Simulation summary

crystal  space group  method  result
La4S2TeSeH4  C2/m, monoclinic  DFT-r2SCAN  minimum distance from La to its nearest neighbors 2.357 angstrom; longest center-to-vertex distance in the La coordination polyhedron 2.410 angstrom
T′-La2PdO4  I4/mmm, tetragonal  RPA@r²SCAN  heat of formation -2.75 eV per atom